Simulation summary

compound	space group	functional	result
rhombohedral Mn12Ge5	R32, no. 155	r²SCAN	density 6.67 g/cm³; energy above competing phases 26 meV/atom; cohesive energy 3.56 eV/atom; states at Fermi level 0.40 per eV per atom
orthorhombic Na2AuBi	Cmcm, no. 63	r²SCAN	net moment 0.00 μB/atom
monoclinic Cs4CdAs14	P2_1/c, no. 14	r²SCAN+rVV10	energy of formation -0.39 eV/atom
rhombohedral Cd2Al2S5	R3m, no. 160	HSE06	calculated band gap 2.12 eV